We ran LAK ΔSCF on r2SCAN geometries on an In atom (with a share of the trapped electrons; neighbours O at 2.17, 2.25, 2.26, 2.26 and 2.63 Å; nearest metal Ga at 2.62 Å; 1.76 Å from the defect) at an O vacancy (charge 0; the missing O was bonded to 2 In and 1 Ga; nearest metals Ga at 1.5 Å, In at 1.8 Å, In at 2.4 Å, Zn at 3.2 Å and Zn at 3.2 Å) in amorphous InGaZnO4 generated with a cooling rate of 3 K/ps (remark: not checked against measurements; a learned potential made the glass) and found that its ΔEB(In 3d) with respect to the pristine-film In average is 0.00 eV.